the tetragonal polymorph of HfO2 (P42/nmc) with silicon replacing 6.25% of the host cations (in-plane cell vectors of the polar phase's (001) plane scaled by +3% biaxial strain, own orientation of lowest energy, one special quasi-random Hf30Si2O64 cell) was studied in r2SCAN+rVV10 (remark: the tetragonal cell is distorted, and is tetragonal only on average), where its volume per cation site equals 34.47 Å3 and its σin-plane, mean (+ tensile, − compressive) equals 7.3 GPa.
the reaction Co(iPr-dad)* → Co* + iPr-dad* on Si-terminated CoSi2(111) (iPr-dad: 1,4-diisopropyl-1,4-diazabutadiene) was studied in RPBE//rev-vdW-DF2 (remark: the saddle has no imaginary mode on a rigid slab; the surface itself rearranges; a much lower path may exist; DFT didn't follow the whole path), where its activation barrier relative to the adsorbed reactant equals 1.31 eV.
Within r2SCAN molecular dynamics, the recoil ejection of CH3 from the surface of α-cristobalite SiO2(101) with 2.4 OSiMe3 and 2.4 OH per nm² (surface-normal impulse toward the vacuum on all of CH3, linked to the slab by 1 C–Si bond, its C located 1.00 Å below the uppermost atom, 1.63 nm² cell at 0 K) (remark: not checked against measurements) is found to have an estimated outward kinetic energy of the ejected CH3 after a recoil of 5.055 eV of 0.17 eV and an estimated outward kinetic energy of the ejected CH3 after a recoil of 6.265 eV of 1.56 eV.
[TiF3(H2O)3]+ + F- = [TiF4(H2O)2] + H2O (aqueous) was studied in LC-ωPBE-D3(BJ)/SMD//B3LYP-D4 with no outer waters (remark: the same calculation in ωB97M-V/SMD missed its lab check; the method's mean absolute error on like measurements is 8.8 log units), where its log K for binding at 25 °C equals 25.2.
A C atom (bonded to H, 2 C and Ru; C-C 1.42 to 1.43 Å, C-Ru 2.22 Å; one of 3 alike) of intact adsorbed Ru(EtCp)2 on RuAl(110) (clean surface) (at a coverage of 1.00/nm²) was studied in r2SCAN on r2SCAN+rVV10 geometries (remark: partly dissociated, with a bond stretched by over 18%; at best metastable, as a reacted form is lower), where its Bader effective charge of carbon in the ground state equals -0.09 e and its highest minus lowest initial-state C 1s core-level shift (CLS) among like atoms equals 0.18 eV.
N in place of one Ta atom 3.7 Å below the N-terminated ε-TaN(10-11) surface (relaxed N position: off-site) was studied in rev-vdW-DF2 (remark: metastable, as a structure with a displaced host atom lies over 1 eV lower), where its N height above the topmost atoms of the clean surface equals -2.46 Å, its N offset from the lattice site equals 1.90 Å, its distance between N and its nearest N neighbour equals 1.47 Å, its AIM atomic charge q_N equals -0.90 e and its max. host atom displacement equals 0.40 Å.
Within r2SCAN + a Boltzmann size-effect model, PtAg3 [No. 221] ((110) single crystal, transport along [001], fully diffuse surface scattering (p = 0)) (remark: not checked against measurements; its bulk resistivity comes from a calculation that missed its lab check) is found to have a 295 K resistivity of a square nanowire, 5 nm × 5 nm cross-section of 25.3 μΩ-cm, a 295 K resistivity of a square nanowire, 10 nm × 10 nm cross-section of 13.9 μΩ-cm and a 295 K resistivity of a square nanowire, 20 nm × 20 nm cross-section of 8.09 μΩ-cm.
Within rev-vdW-DF2, one Cl atom filling a single Ni vacancy 5.0 Å beneath the Ni/Si-terminated (010) facet of NiSi (c > a > b cell setting) is found to have a Cl height above the topmost atoms of the clean surface of -4.86 Å, a Cl offset from the lattice site of 0.72 Å, a Cl–Ni nearest-neighbour distance of 2.20 Å, a Cl–Si nearest-neighbour distance of 2.36 Å, an AIM atomic charge q_Cl of -0.79 e and a max. host atom displacement of 0.70 Å.
Within LAK on r2SCAN geometries, an In atom (neighbours O at 2.02, 2.15, 2.17, 2.22 and 2.45 Å; H at 2.08 Å; nearest metal Ga at 2.97 Å; 2.08 Å from the defect) at interstitial H (charge 0; as H on metal; nearest metals Zn at 1.6 Å, In at 2.1 Å, Zn at 3.2 Å, In at 3.5 Å and Ga at 3.6 Å) in a-InGaZnO4 (low density, 4.75 g/cc) (remark: a learned potential made the glass; the structure isn't a minimum in HSE06; the isotropic part lacks core polarization; this form is never the stable one in HSE06) is found to have an A_iso(¹¹⁵In) of -215 MHz, a ¹¹⁵In hyperfine interaction along the principal axis of weakest coupling of -193 MHz, a principal ¹¹⁵In hyperfine coupling constant of intermediate magnitude of -221 MHz and a principal ¹¹⁵In hyperfine coupling constant of greatest magnitude of -231 MHz.
the formation of Ti(CH3C(CH2)CH3)F3* and H* from Ti(CH3CH(CH2)CH3)F3* on the Al-terminated (110) facet of Al3Ti was studied in harmonic transition-state theory on r2SCAN+rVV10//rev-vdW-DF2 (remark: the same calculation in rev-vdW-DF2 missed its lab check on barriers; the barrier may be too low, as DFT didn't follow the whole path), where its log10 kf(200 °C) in s⁻¹ equals 8.3, its log10 kf(300 °C) in s⁻¹ equals 9.0, its log10 kf(400 °C) in s⁻¹ equals 9.6 and its log10 of the site-normalized backward rate constant in s⁻¹ at unit coverages, 300 °C equals 13.1.
a bilayer of α-In2Se3 (fourfold side up) on α-In2Se3 (fourfold side down) sliding from AbBcA BaCcB to AbBcA CbAaC stacking (under a vertical pressure of 0.5 GPa, sites lettered from the bottom, anions in capitals) was studied in r2SCAN+rVV10 (remark: not checked against measurements), where its magnitude of the electrostatic potential step across a lone α-In2Se3 layer on this lattice equals 1.364 V, its monolayer C11^2D equals 75.8 N/m and its monolayer C12^2D equals 30.2 N/m.
Within HSE06, near-interfacial V_O in an amorphous Al2O3/InGaZnO4 bilayer, both layers amorphous (layer: amorphous InGaZnO4, distance from interface 2: 2.5 Å, bonded atoms: 1 Ga + 2 In + 1 Zn) (remark: one site in one model) is found to have a total spin magnetic moment (q = +1) of 1 μB, a shortest Zn-In distance across the vacancy in charge state +1 of 3.36 Å and a largest Hirshfeld-projected spin on any one atom, an Ga atom, charge state +1 of 0.34 μB.
Te-site Ge in free-standing 2H-MoTe2 single layer was studied in rev-vdW-DF2 (remark: not checked against measurements), where its formation energy when neutral (from diamond-structure Ge and solid Te) equals 1.47 eV.
Within harmonic transition-state theory on rev-vdW-DF2, the reaction SiF2CH3* → CH3* + SiF2* on Ni-terminated δ-Ni2Si(100) (axes b < a < c) (remark: this method missed its lab check on barriers; no saddle was found on the path) is found to have a log10 kf(200 °C) in s⁻¹ of 8.5, a log10 kf(300 °C) in s⁻¹ of 9.5, a log10 kf(400 °C) in s⁻¹ of 10.2 and a log10 of the site-normalized backward rate constant in s⁻¹ at unit coverages, 300 °C of 12.0.
the aqueous conversion of [Zr(H2PO4)(OH)(H2O)6]²⁺ (dodecahedral, singlet, ligand bound by 1 phosphoryl O, protonated at phosphoryl O ×2) to [Zr(HPO4)(H2O)6]²⁺ (dodecahedral, singlet, ligand bound by 2 phosphoryl O, protonated at phosphoryl O) (balanced by liquid water; ligand, in any protonation state: phosphate) was studied in PBE0-D3(BJ)/SMD//B3LYP-D4 with no outer waters (remark: not checked against measurements), where its standard free energy change ΔG° at 25 °C equals -9.4 kJ mol⁻¹.
Within HSE06 on r2SCAN+rVV10 geometries, an isolated slab with 8 metal-atom layers built from bulk ferroelectric Pca21 ZrO2 in the (001) orientation (polar axis along c, 2 × (O → 2 F) per face per 27 Å² cell, face polarity as cut) (remark: not checked against measurements) is found to have a ΔE_bulk of the parent phase relative to the m-phase (P21/c) of 62.7 meV per cation.